{"compound": "VNbAsP", "space_group": "Imm2", "method": "PET-OMAD-S (machine-learned potential)", "modulus of rigidity (Hill average) [GPa]": 95.33, "E_Hill [GPa]": 240.1, "frequency of the highest optical mode at Γ in the computed cell [cm^-1]": 386.9}
{"compound": "VGeO4", "space_group": "Cmmm", "system": "1/1 superlattice", "method": "SevenNet-0 (machine-learned potential)", "modulus of rigidity (Hill average) [GPa]": 78.19, "E_Hill [GPa]": 209.2, "frequency of the highest optical mode at Γ in the computed cell [cm^-1]": 722.2, "νH": 0.338, "polycrystalline longitudinal elastic wave velocity vl [km/s]": 7.868, "polycrystalline transverse sound velocity [km/s]": 3.891}